Simulation summary

magnesium monoxide, P atom occupying an O lattice site, charge 0, spin 1/2, about D3d symmetry, nucleus: Mg with 6 O at 2.09 to 2.12 Å, 3.61 Å from the atom with the most spin, mean of 2 alike by r²SCAN on HSE06 geometries (remark: the isotropic part lacks core polarization) → isotropic ²⁵Mg hyperfine coupling a 0.49 MHz, axial ²⁵Mg hyperfine coupling b (A∥ = a + 2b) -0.09 MHz